Computed values

Q: What does r²SCAN give for a dilute N solute in Zr₂V₂C₃ [No. 12]?
A: The heat of solution of N on C's site is -3.21 eV, the heat of solution of N on C's site at saturation is 0.41 eV and the change of volume by one atom of N on C's site is -1.8 Å³.

Q: What does r2SCAN+rVV10 give for the (101) face of Cu₂InBSe₄ [No. 82]?
A: The semilocal electron affinity is 4.11 eV and the semilocal ionisation energy is 5.26 eV.